Simulation summary

Formula & Space group & Case & Theory & Remark & Heat of formation [eV/atom] \\
\hline
RbKBa3Sr3 & Pm & - & PBE & doubtful: it includes the strain energy of another functional's geometry & 0.11 \\
ScInSe3 & P3m1 & sheet, 1 layer & PBE+D3(BJ) & - & -1.02 \\
orthorhombic GaSc2N3 & Cmc21, #36 & - & PET-OMat-S (machine-learned potential) & - & -1.31 \\
monoclinic SnVSe4 & P2/m, #10 & - & PET-OMat-S (machine-learned potential) & doubtful: it includes the strain energy of another functional's geometry & -0.44 \\
orthorhombic MoNb3N4 & Pmm2, #25 & - & r2SCAN & - & -1.16 \\
monoclinic PbZrLi4O6 & C2, #5 & - & MACE-MPA-0 (machine-learned potential) & - & -2.18 \\
cubic Ga4As3P & P-43m, #215 & - & WC & - & -0.32 \\
trigonal Mo2ZrO8 & P-3m1, #164 & two-dimensional (2D) nanosheet, 1L & PBE+D3(BJ) & - & -2.31 \\